HSE06 ΔSCF on r2SCAN geometries gives Sc on Si's site next to interstitial O in 4H-SiC (space group P63mc) (4H polytype, charge -3, on the Si site with 4 C at 1.88 to 1.89 Å, atom: C with 3 Si at 1.79 to 1.86 Å and 1 Sc at 2.17 Å, 2.2 Å from the defect) (remark: such values missed their lab check) a ΔE$_B$(C 1s) relative to the same site in the perfect lattice of -2.61 eV and a ΔE$_B$(C 1s) relative to the perfect-crystal C site average of -2.63 eV.
r2SCAN on HSE06 geometries gives Sc on Hf's site next to Ta on Hf's site in HfO2 (space group Pca21) (charge +1, spin 1/2, about C1 symmetry, nucleus: Hf with 7 O at 2.03 to 2.26 Å, 2.24 Å from the atom with the most spin) (remark: the electron may be partly the host's own) an atomic spin population (Voronoi partitioning) of -0.010 electrons.